r2SCAN with HSE06's shift gives amorphous Al57Si43 oxide (remark: a learned potential made the glass) a computed band gap energy by the Tauc method of 6.28 eV and an index of refraction at 633 nm of 1.583.
r2SCAN+rVV10 predicts that non-crystalline 90.7SiO$_{2}$·9.3Y$_{2}$O$_{3}$ (remark: a learned potential made the glass) has a ρ of 2.799 g/cm^3, an E of 76.5 GPa, a mean coordination of the cations of 4.33, an average distance between bonded atoms of 1.779 Å and a formation energy E$_{f}$ of -3.11 eV per atom.
r2SCAN with HSE06's shift predicts that amorphous Al38Hf33Si29 oxide (remark: a learned potential made the glass) has a computed band gap energy by the Tauc method of 5.93 eV and an index of refraction at 633 nm of 1.769.
DFT (r2SCAN) gives non-crystalline 67Al$_{2}$O$_{3}$·16.5Ta$_{2}$O$_{5}$·16.5ZrO$_{2}$ (remark: a learned potential made the glass) a static relative permittivity of 10.9.
hybrid DFT (HSE06) gives non-crystalline As$_{47}$Sb$_{11.5}$Se$_{41.5}$ (remark: a learned potential made the glass) a computed E$_{g}$ excluding tail states of 1.89 eV.
r2SCAN+rVV10 gives amorphous Sb19Se58Te23 (remark: a learned potential made the glass) a ρ of 5.200 g/cm^3, an E of 18.5 GPa, an average distance between bonded atoms of 2.625 Å and a formation energy E$_{f}$ of -0.0303 eV per atom.
r2SCAN+rVV10 gives amorphous In43Sn31Mg26 oxide (remark: a learned potential made the glass) a ρ of 6.107 g/cm^3, an E of 117 GPa, a mean coordination of the cations of 5.54, an average distance between bonded atoms of 2.108 Å and a formation energy E$_{f}$ of -2.01 eV per atom.
r2SCAN+D3 predicts that non-crystalline Sb$_{24}$Te$_{53.2}$S$_{22.8}$ (remark: a learned potential made the glass) has an energy of formation of -0.0278 eV per atom.
r2SCAN+rVV10 gives amorphous Si95N5 at 2.273 g/cm³ (remark: a learned potential made the glass) an E of 113 GPa, an average distance between bonded atoms of 2.327 Å, a formation energy E$_{f}$ of 0.202 eV per atom and a pressure (−Tr(σ)/3) of -1.8 GPa.
r2SCAN with HSE06's shift predicts that non-crystalline In$_{13}$As$_{39}$Sb$_{17}$Te$_{31}$ (remark: a learned potential made the glass; this method failed a lab check: Tauc gap, between like materials) has a computed band gap energy by the Tauc method of 0.437 eV.
r2SCAN with HSE06's shift gives non-crystalline Ge$_{18}$Sb$_{31}$Se$_{51}$ (remark: a learned potential made the glass) an index of refraction at 1550 nm of 3.414.
r2SCAN+rVV10 gives non-crystalline Ca$_{0.4}$Si$_{0.4}$Al$_{0.2}$O$_{0.947}$N$_{0.368}$ (remark: a learned potential made the glass) a ρ of 2.923 g/cm^3, an E of 98.9 GPa, a mean coordination of the cations of 4.87, an average distance between bonded atoms of 2.078 Å and a formation energy E$_{f}$ of -2.66 eV per atom.
hybrid DFT (HSE06) gives non-crystalline As$_{35}$Sb$_{25}$Se$_{40}$ (remark: a learned potential made the glass) a computed E$_{g}$ excluding tail states of 1.73 eV.
a learned potential gives amorphous Al36La36Si28 oxide a ρ of 4.164 g/cm^3, a number density of 70.57 atoms/nm³ and an average cation CN of 5.205.
DFT (r2SCAN) gives non-crystalline 35.7Y$_{2}$O$_{3}$·23Nb$_{2}$O$_{5}$·41.3HfO$_{2}$ (remark: a learned potential made the glass) a static relative permittivity of 18.2.
r2SCAN+rVV10 gives amorphous Si63Ba27Zr10 oxynitride with 22% N (remark: a learned potential made the glass) a ρ of 3.793 g/cm^3, an E of 74.8 GPa, a mean coordination of the cations of 5.13, an average distance between bonded atoms of 2.185 Å and a formation energy E$_{f}$ of -2.70 eV per atom.
a learned potential gives amorphous Sb15Ge12Se73 a ρ of 4.531 g/cm^3 and a number density of 32.24 atoms/nm³.
DFT (r2SCAN) predicts that non-crystalline 50HfO$_{2}$·50PbO (remark: a learned potential made the glass) has a static relative permittivity of 22.1.
r2SCAN with HSE06's shift predicts that non-crystalline Zr$_{0.66}$Hf$_{0.34}$ON$_{0.667}$ (remark: a learned potential made the glass) has a computed band gap energy by the Tauc method of 3.24 eV and an index of refraction at 633 nm of 2.483.
DFT (r2SCAN) gives non-crystalline 87SiO$_{2}$·7TiO$_{2}$·6MgO (remark: a learned potential made the glass) an energy of formation of -2.921 eV per atom.
DFT (r2SCAN) gives non-crystalline 71SnO$_{2}$·29In$_{2}$O$_{3}$ (remark: a learned potential made the glass) a static relative permittivity of 15.3.
r2SCAN with HSE06's shift predicts that non-crystalline Si$_{23}$Te$_{51}$Se$_{26}$ (remark: a learned potential made the glass) has an index of refraction at 1550 nm of 2.939.
r2SCAN+rVV10 predicts that non-crystalline 61Ta$_{2}$O$_{5}$·29.5La$_{2}$O$_{3}$·9.5HfO$_{2}$ (remark: a learned potential made the glass) has a ρ of 7.509 g/cm^3, an E of 87.8 GPa, a mean coordination of the cations of 6.38, an average distance between bonded atoms of 2.185 Å and a formation energy E$_{f}$ of -3.33 eV per atom.
r2SCAN+rVV10 predicts that non-crystalline 83.7TiO$_{2}$·16.3Ta$_{2}$O$_{5}$ (remark: a learned potential made the glass) has a ρ of 5.273 g/cm^3, an E of 108 GPa, a mean coordination of the cations of 5.62, an average distance between bonded atoms of 1.947 Å and a formation energy E$_{f}$ of -3.20 eV per atom.